Compound	System	Functional	Remark	Result
isolated slab with 8 metal-atom layers built from bulk P42/nmc ZrO2 in the (112) orientation	indexed on a 3.6 × 3.6 × 5.2 Å cell, with 1 H2O taken up on each face per 37 Å² cell	PBEsol on r²SCAN+rVV10 geometries	the same calculation in r2SCAN+rVV10 missed its lab check; it may have no barrier to the lower form; only metastable	surface energy (mean of both faces, relative to the crystal and free H2O at 0 K) 0.64 J/m²; energy change from the bare film (per H2O taken up, negative if favorable) -2.205 eV
a free-standing (100) film of 12 cation layers cut from antipolar orthorhombic (Pbca) Hf0.5Zr0.5O2	indexed on a 10.0 × 5.2 × 5.1 Å cell, Hf and Zr in alternate planes, bare	PBEsol on r²SCAN+rVV10 geometries	not checked against measurements	surface energy (mean of both faces) 1.83 J/m²; energy relative to the bulk monoclinic (P21/c) phase 292.9 meV per cation; energy of the crystal that it was cut from relative to the bulk monoclinic (P21/c) phase 40.9 meV per cation; magnitude of the difference between its faces' vacuum levels 0.00 eV
a free-standing (011) film of 8 cation layers cut from monoclinic (P21/c) HfO2	1×2 cell, bare	LDA on r²SCAN+rVV10 geometries	not checked against measurements	surface energy (mean of both faces) 1.83 J/m²; energy relative to the bulk monoclinic (P21/c) phase 532.9 meV per cation; magnitude of the difference between its faces' vacuum levels 0.00 eV
a free-standing (100) film of 8 cation layers cut from rock salt (Fm-3m) MgO	2×2 cell, with 2 H2O taken up on each face per 35 Å² cell	PBEsol on r²SCAN+rVV10 geometries	the same calculation in r2SCAN+rVV10 missed its lab check	surface energy (mean of both faces, relative to the crystal and free H2O at 0 K) 0.35 J/m²; energy change from the bare film (per H2O taken up, negative if favorable) -0.712 eV